- marcasite-type FeP2 (Pnnm): hybrid DFT (HSE06) computed least direct gap 2.05 eV